Calculated properties

Formula	Case	Method	Remark	Result
Pt(111) bearing 0.9 terrace Br per nm²	etch step *Pt + *Br → PtBr(g) (the Pt is an adatom, and takes Br from the terrace), 1.07 nm² slab cell	RPBE//r2SCAN+rVV10	not checked against measurements; another form of the site takes a further ligand with no barrier; its electronic state is in doubt	reaction energy (to the adsorbed products, before desorption) -0.53 eV
an extra Cu atom in hydrogenated amorphous silicon carbide (SiC:H) with 42% H	charge 0, mean over cells' lowest sites	r2SCAN	this method missed its lab check; the glass is a bond-switching model	distance from Cu to its nearest atom 1.74 Å
gas-phase dissociative ionization e⁻ + RuCpCl → RuCp + Cl⁺ + 2 e⁻	-	r2SCAN-D4//ωB97X-D3(BJ)	not checked against measurements	thermochemical threshold energy at 0 K 18.12 eV
the reaction cyclo[CCHCHCHCH]* → CHCHCHCHC* on Ru/Si-terminated CsCl-type RuSi(110)	-	harmonic transition-state theory on r2SCAN+rVV10//rev-vdW-DF2	the same calculation in rev-vdW-DF2 missed its lab check on barriers	log10 of the forward rate constant in s⁻¹ (200 °C) -1.0; log10 of the forward rate constant in s⁻¹ (300 °C) 1.5; log10 of the forward rate constant in s⁻¹ (400 °C) 3.2
interstitial hydrogen in amorphous indium gallium zinc oxide (In:Ga:Zn = 2:3:1)	mean over samples, EF = E_CBM, vs. ½H2	r2SCAN	a learned potential made the glass; the activation energy is too high, to judge by measurements	lowest formation energy plus long-range migration barrier (charge +1) 0.20 eV
InGaZnO4 (amorphous, quench rate = 3 K/ps)	In atom (bonded to 6 O; 3.77 Å from the defect) at an O vacancy holding one H (charge -1; as H on metal; the missing O was bonded to 1 Ga and 2 Zn; nearest metals Ga at 1.8 Å, Zn at 2.0 Å, Zn at 2.7 Å, Ga at 3.0 Å and Ga at 3.3 Å)	r2SCAN	such values missed their lab check, which had only other elements; a learned potential made the glass; metals trap two of the electrons, and in HSE06 such forms are almost never as stable as charge +1; includes a lasting rearrangement of the glass; the sign means little, as η is near 1	quadrupole coupling C_Q of ¹¹⁵In -120 MHz; field-gradient asymmetry η 0.94
β-Si3N4(0001) surface with 6.0 OH/nm² and 6.0 NH/nm²	ordered monolayer of the silanetriol C18H40O3Si (O-H* + R-Si(OH)3 → O-Si(OH)2R* + H2O, R = octadecyl)	optB88-vdW on rev-vdW-DF2 geometries	this kind of calculation missed its lab check; the silanes aren't cross-linked	packing density with the lowest energy per molecule (out of 2 and 4) 2.00 molecules/nm²
fluorine-passivated β-Ga2O3(010) with 11.6 fluorine atoms per nm²	reaction Ga* + 3 F* + 2 Ga(NMe2)3(g) → Ga vacancy + 3 GaF(NMe2)2(g) at a top Ga atom (originally bonded to 3 F and 2 O), 1.37 nm² slab cell	ωB97M-V//r2SCAN+rVV10	r2SCAN+rVV10 missed its lab check on which materials etch; the surface is metastable, as it has a lower form	overall reaction energy per atom removed 4.23 eV
Ge(GeH3)3-GeH3 + HO2⁻ reaction (aqueous Ge-Ge oxidation, cluster model of Ge)	3 additional explicit water molecules, 1 M etchant, stepwise oxidation	ωB97M-V/SMD//B3LYP-D4	this method missed its lab check; ωB97M-V's barriers for Ge and SiGe are far above those from measured etch rates	Gibbs energy barrier at 25 °C (largest rise from the reactants or any minimum reached first) 112.6 kJ/mol; log10 of the Eyring rate per bond in s⁻¹ (25 °C, 1 mol/L of etchant) -6.9; log10 of the second-order Eyring rate constant per bond in L mol⁻¹ s⁻¹ (25 °C, dilute limit) -6.9
H interstitial near the amorphous HfO2/amorphous InGaZnO4 interface	z = 5.6 Å into a-HfO2 (z = 0 at interface 2), nearest bonded atoms 1 O at q = +1 and 2 Hf at q = -1, εF = ε_VBM of a-InGaZnO4, μ set by molecular H2	HSE06	one site in one model; not checked against measurements	formation energy (charge +1) -3.27 eV; formation energy (charge -1) 4.17 eV
gas-phase dissociation Cu(hfac) → Cu + hfac	hfac: hexafluoroacetylacetonato	ωB97M-V//ωB97X-D3(BJ)	not checked against measurements	bond dissociation energy at 0 K 3.77 eV
gaseous Mo(CO)4(N2)⁻	doublet, anion of: tetracarbonyl(dinitrogen)molybdenum	ωB97X-D3(BJ)	-	largest C-Mo-N angle 172 degrees
the aqueous cleavage of the Ti-O bond of Ti(OH)3-OSi(OH)3 (a cluster model of a silicate of Ti) by OH⁻	3 further explicit waters, etchant at 1 mol/L, hydrolysis	LC-ωPBE-D3(BJ)/SMD//B3LYP-D4	this method missed its lab check; the change with temperature is unreliable; the vibrations don't confirm a saddle; the metal has fewer neighbors than in many solids, so may react far more easily than its film; the metal may hold too few waters; ωB97M-V's barriers on metals are below measured ones; forms with a further bridge, which can be much lower, were left out	log10 of the Eyring rate per bond in s⁻¹ (80 °C, 1 mol/L of etchant) 6.6
amorphous Al2O3 with 7.2 OH/nm²	reaction [CHO2]* + MoO2Cl2 → Cl* + [CHO2]MoO2Cl* at a full inhibitor layer of HCOOH (bound by HCOOH + OH* → CHO2* + H2O; 4.5 per nm²), 1.11 nm² slab cell, gas phase at 10 Pa	transition-state theory on rev-vdW-DF2//r2SCAN+rVV10	not checked against measurements; an unconfirmed saddle; one patch of a glass that a learned potential made; the slab has a lower form; with estimated vibrations	log10 of the rate constant of the reaction from the adsorbed state in s⁻¹ (400 °C) 2.3
reaction CH2NCCH* + O* → CHCNCH* + OH* on the Ru(10-11) surface	-	r2SCAN+rVV10//rev-vdW-DF2	the same calculation in rev-vdW-DF2 missed its lab check	activation barrier from the separately adsorbed reactants 2.04 eV
reaction Ti(N(CH3)2)2Cl* → Ti(N(CH3)2)Cl* + N(CH3)2* on Al-terminated Al3Ti(110)	-	rev-vdW-DF2	this method puts whole depositions too far uphill; the program warned about an electronic state	reaction energy (each species adsorbed separately) 0.09 eV
anatase TiO2 with 1 Ga for Ti and 1 P for Ti in 8 formula units	lowest arrangement found, stress-free, space group P1, the ideal anatase cell's axes a ≤ b, single domain at 0 K and fixed strain	PBEsol	the same calculation in r2SCAN+rVV10 missed its lab check; the cell is polar, so this may be a frozen ferroelectric's response	mean static permittivity 30.2; static permittivity along a 36.2; static permittivity along b 37.8; static permittivity along c 16.5
H interstitial in amorphous Ga-Zn-O (Ga:Zn = 5:1)	4-site average, 1 Ga and 1 Zn neighboring the hydroxyl O, EF = EC, ½H2 reference	HSE06	a learned potential made the glass; not checked against measurements	formation energy (charge +1) -0.12 eV
gas-phase dissociative electron attachment e⁻ + Ir(acac)(chd) → Ir(chd) + acac⁻	acac: acetylacetonato, chd: 1,3-cyclohexadiene	r2SCAN-D4//ωB97X-D3(BJ)	not checked against measurements	thermochemical threshold energy at 0 K 2.45 eV
amorphous In-Ga oxide (In:Ga = 1:1)	O atom (bonded to 2 In and 2 Ga at 1.87 to 2.48 Å), defect-free, quenched sample 1	r2SCAN	such values missed their lab check; a learned potential made the glass	quadrupole coupling C_Q of ¹⁷O -3.23 MHz; field-gradient asymmetry η 0.78
Ir(CH2CHCH2)3* fragmentation step giving Ir(CH2CHCH2)2* + CH2CHCH2* on an Ir(211) slab	-	r2SCAN+rVV10//rev-vdW-DF2	the same calculation in rev-vdW-DF2 missed its lab check	activation barrier from the adsorbed reactant 0.23 eV; energy of the transition state relative to the gas-phase reactant -6.09 eV
Al at the (221)[1-10] Σ9 STGB of fcc Rh	taking the place of rhodium atoms, 1.15 solute atoms per square nanometre	PBEsol + Landauer transport	the same calculation in r2SCAN missed its lab check on pure metals' clean boundaries; may not be converged	specific resistance added to the clean boundary's 0.060 fΩ m²; specific resistance 0.467 fΩ m²; mean electron reflection probability 51.2 %; Landauer conductance per area 1.096 ×10¹⁵ S/m²
Si3≡C• dangling bond near the Al2O3/4H-SiC(0001) interface	1.0 Å into the 4H-SiC from interface 2, the C face, (000-1), of 4H-SiC against Al2O3, total charge 0, reaction: C-H → bare C + H in a nearby bond	HISS	one path at one site in one model; the atom ends bonded to another, not bare; the bonds that change differ from those named; the products have a lower arrangement; the same calculation in HSE06 missed its lab check	reverse barrier 1.60 eV; reaction energy (final less initial state) 1.69 eV
reaction Mo((CH3)3CN)* → Mo* + (CH3)3CN* on Mo/Si-terminated tetragonal MoSi2(110)	-	RPBE//rev-vdW-DF2	this method puts whole depositions too far uphill	reaction energy (each species adsorbed separately) 0.03 eV
interstitial O in amorphous In-Ga-Zn oxide (In:Ga:Zn = 5:1:6)	at a site where it rests at charge 0 as a peroxide ion, with O bonded to Zn at 1.97 Å, Zn at 1.99 Å, and O bonded to In at 2.15 Å, In at 2.24 Å, Fermi level at the conduction band minimum, against ½O2	r2SCAN	a learned potential made the glass; not checked against measurements, and a related check on crystals missed; a single hole may be bound too weakly; one site in one model	formation energy (charge -1) 0.71 eV
the reaction SiCl2F* → SiCl2* + F* on Si-terminated NbSi2(10-12)	-	harmonic transition-state theory on RPBE//rev-vdW-DF2	the saddle has no imaginary mode on a rigid slab	log10 of the forward rate constant in s⁻¹ (200 °C) 11.1; log10 of the forward rate constant in s⁻¹ (300 °C) 11.4; log10 of the forward rate constant in s⁻¹ (400 °C) 11.5; log10 of the backward rate constant in s⁻¹ (300 °C, per site at unit coverages) 11.8
superlattice built from repeated rutile TiO2/HfO2 (100) bilayers	1 and 3 cation planes in turn, stress-free, space group P2, the ideal rutile cell's axes, single domain at 0 K and fixed strain	LDA	the same calculation in r2SCAN+rVV10 missed its lab check; undoped rutile TiO2 comes out much too soft	permittivity between fields of ±1 MV/cm (normal to the layers) 29.2; polarization induced by 1 MV/cm (normal to the layers) 2.49 μC/cm²; energy density stored at 1 MV/cm (normal to the layers) 1.25 J/cm³
Mo vacancy near the interface of h-BN on monolayer MoS2	3.1 Å into monolayer MoS2 from interface 2, site bonded to 6 S	HISS	one site in one model; one charge is only metastable; the carrier is trapped on other atoms nearby; not converged with the cell's size; a broken-symmetry spin state; the same calculation in HSE06 missed its lab check	transition level above valence band of monolayer MoS2 (+2/+1) -0.39 eV
gas-phase ion-pair formation e⁻ + GeHEt3 → GeHEt2⁻ + C2H5⁺ + e⁻	-	r2SCAN-D4//ωB97X-D3(BJ)	not checked against measurements	thermochemical threshold energy at 0 K 9.95 eV
otherwise adsorbate-free Si(001) 2×1 surface with one P atom in the subsurface directly under the adsorption site	reaction SiH2* → SiH* + H* (decomposition of an adsorbed fragment; the group's H moves to a surface Si atom that is two bonds from its site) bridging the two atoms of one dimer (Si and Si), in-plane supercell area 2.36 nm²	RPBE//r2SCAN+rVV10	not checked against measurements	reaction energy -0.20 eV
Sr-site-substituted SrTiO3 in the perovskite structure (4 Ca per 8 f.u.)	one quasi-random cell, (001) film at -3% biaxial strain, space group P42mc, pseudocubic axes a ≤ b	PBEsol	not checked against measurements; for one orientation of the dopants	lattice constant a 3.747 Å; lattice constant b 3.747 Å; lattice constant c 4.096 Å; volume per formula unit 57.51 Å³
AlHMe2 adsorbed on Si(100)-(2×1), with one OH and one H on each dimer, and every OH on the same side of the row	intact molecule, surface coverage 0.85 nm^-2	r2SCAN+rVV10	-	shortest bond from adsorbate Al to surface O 1.93 Å; largest change in Al-H bond length on adsorption 0.051 Å; largest change in Al-C bond length on adsorption 0.018 Å